At the rev-vdW-DF2 level, SiI3CH3 on Si/Ti-terminated Ti5Si3(0001) (remark: the program warned about an electronic state; some starts fell apart, so it may be short-lived) shows a d_min(I–Ti), adsorbate I to surface Ti of 2.90 Å, a C-H bond length of the adsorbed species of 1.10 Å, a C-Si bond length of the adsorbed species of 1.88 Å and a d_max(Si-I) within the adsorbate of 2.53 Å.